Simulation summary

Task: estimate the r2SCAN meta-GGA result for Ti3MoPd2 in P-3m1 (at 8 GPa).
Answer: lattice constant a 4.394 Å, lattice constant c 10.70 Å, density 8.399 g/cm³, mean distance to the nearest neighbour 2.634 Å, shortest distance from Pd to its first shell of neighbours 2.630 Å and longest distance from Pd to its first shell of neighbours 2.719 Å

Task: estimate the HSE06 hybrid DFT result for Fe$_2$Co$_7$Pt$_3$ in Cm (-3% (001) biaxial strain) (remark: doubtful: the cells may be in different spin or electronic states, so their differences needn't come from the stated change).
Answer: density of states within about 0.4 eV of the Fermi level 0.317 states/eV per atom, spin polarisation near the Fermi level -32.66 % and largest spin moment on one atom 3.347 μB

Task: estimate the r2SCANh result for Cs$_2$LiRhF$_6$ in Fm$\bar{3}$m (at the lattice parameters of Rb$_2$LiRhF$_6$).
Answer: computed smallest direct gap 3.769 eV and median energy of the optical transitions 14.56 eV

Q: What does LDA (VWN) give for MgAg$_5$ in P$\bar{6}$2m?
A: The density of states within about 0.2 eV of the Fermi level is 0.283 states/eV per atom.

Q: What does HSE06 hybrid DFT give for Cu$_3$Ni$_2$ in P$\bar{3}$m1?
A: The computed band gap is 0.00 eV.

Task: estimate the v2-sregTM result for Fe2PtPdNi2 in P4/mmm.
Answer: density of states within about 0.2 eV of the Fermi level 0.991 states/eV per atom, spin polarisation near the Fermi level -63.65 % and largest spin moment on one atom 2.907 μB

Q: What does GW (G₀W₀@r2SCAN) give for InGaAlSb3 in Cm (-1.5% uniaxial strain along [001]) (remark: doubtful: the k-mesh, or the interpolation on it, may be too coarse)?
A: The computed band gap is 1.14 eV.

Q: What does r2SCAN meta-GGA give for YZrNO$_2$ in I2$_1$2$_1$2$_1$ (under an applied pressure of 8 GPa)?
A: The hole mass (harmonic mean over directions) is 1.069 m_e.

Task: estimate the HSE06 hybrid DFT result for MnRhNiAl in Pmmm.
Answer: computed band gap 0.00 eV

Q: What does r2SCAN-L give for ordered Hf$_{0.5}$Ti$_{0.5}$ZrPtSi$_3$ in Cm?
A: The density of states within about 0.4 eV of the Fermi level is 0.516 states/eV per atom.

Task: estimate the r2SCAN meta-GGA result for MgAl$_2$HfO$_6$ in R3.
Answer: formation energy -3.41 eV/atom

Q: What does HSE06 hybrid DFT give for Cd2HgSe3 in P3m1 (on the lattice of Cd2HgS3)?
A: The computed band gap is 0.71 eV.

Task: estimate the r2SCAN meta-GGA result for SrCaCoMoO$_6$ in P4$_2$/m.
Answer: density 5.293 g/cm³, mean distance to the nearest neighbour 2.047 Å, lattice constant a 5.420 Å and lattice constant c 8.086 Å

Task: estimate the r2SCAN+D3(BJ) result for C$_{14}$H$_{12}$N$_2$O$_4$ in P$\bar{1}$ (remark: doubtful: the cell may not be fully relaxed).
Answer: hole mass (harmonic mean over directions) 3.748 m_e

Q: What does GGA-PBEsol give for Ni2AuAl4 in R-3m?
A: The computed band gap is 0.00 eV.

Task: estimate the TM result for Ti3WCu2 in P4/mmm.
Answer: formation energy -0.02 eV/atom

Q: What does HSE06 hybrid DFT give for NiAgAu2In2 in P3m1?
A: The density of states within about 0.2 eV of the Fermi level is 0.243 states/eV per atom, the shear modulus (Hill average) is 21.97 GPa, the Young's modulus (Hill average) is 61.42 GPa, the elastic constant C11 is 153.4 GPa, the elastic constant C12 is 120.4 GPa and the elastic constant C13 is 63.09 GPa.

Q: What does MS-PBEl give for CdCrRh$_4$Ga$_2$ in P4/mmm?
A: The net magnetic moment is 0.00 μB/atom.

Q: What does r2SCAN meta-GGA give for a 2D sheet of Hg$_6$TeS$_3$Se$_2$ (strained +2.4% along both in-plane axes)?
A: The mean distance to the nearest neighbour is 2.559 Å, the height between the outermost atoms is 7.239 Å, the shortest distance from Te to its first shell of neighbours is 2.746 Å and the longest distance from Te to its first shell of neighbours is 2.772 Å.

Q: What does evGW0@PBEsol give for AlBiSe in Pnma (at the lattice parameters of AlBiTe)?
A: The computed smallest direct gap is 1.790 eV and the median energy of the optical transitions is 4.363 eV.

Q: What does HSE06+D3(BJ) give for C$_4$H$_6$I$_2$N$_2$Zn in Cmcm (under an applied pressure of 8 GPa)?
A: The lowest optical phonon at the zone centre (negative if imaginary) is -339.3 cm⁻¹.

Q: What does v2-sregTM give for Ba$_2$Cu$_2$AsSbF$_2$ in P4mm (+2.4% (001) biaxial strain)?
A: The density of states within about 0.2 eV of the Fermi level is 0.357 states/eV per atom.

Q: What does revTPSS give for Pb$_4$SO$_3$ in P$\bar{4}$3m?
A: The formation energy is -0.72 eV/atom.

Task: estimate the PET-OMat-S (machine-learned potential) result for Hf$_2$LuCo$_9$ in R$\bar{3}$m.
Answer: lowest optical phonon at the zone centre (negative if imaginary) 78.10 cm⁻¹